When C6H24Ba2N2NiO24 [P-1] is calculated with r²SCAN+U+rVV10, the zz component of the Ba electric-field-gradient tensor in its principal axis system is -2.84 ×10²¹ V/m², the asymmetry parameter of the electric field gradient at Ba is 0.34, the absolute value of eQV_zz/h at the barium nucleus is 16.2 MHz, the position of the highest-frequency peak in the barium NQR spectrum is 8.26 MHz, the zz component of the Ni electric-field-gradient tensor in its principal axis system is -2.67 ×10²¹ V/m² and the asymmetry parameter of the electric field gradient at Ni is 0.61.

When PtV2Se7 [C2/m] is calculated with r²SCAN+rVV10, the net magnetization is 0.0 μB/atom.

When C4HCl2NO2 [P21/c] is calculated with r²SCAN+rVV10, the E_f is -0.4 eV per atom.

When Hf2 N1 Zn1 Zr1 [Cmcm] is calculated with r2SCAN meta-GGA, the 5d-projected local density of states at the Fermi level per eV per hafnium atom is 1.02, the 4d-projected local density of states at the Fermi level per eV per zirconium atom is 0.72, the 3d-projected local density of states at the Fermi level per eV per zinc atom is 0.035 and the 2p-projected local density of states at the Fermi level per eV per nitrogen atom is 0.046.